Calculated properties

r2SCAN gives the fcc Cu Σ19(331)[1-10] STGB containing a solute Ti atom (area per solute atom of 1.11 nm²) (remark: not checked against measurements) an energy change on moving the solute from a substitutional site in bulk Cu to its most stable site on either fracture surface of -0.29 eV.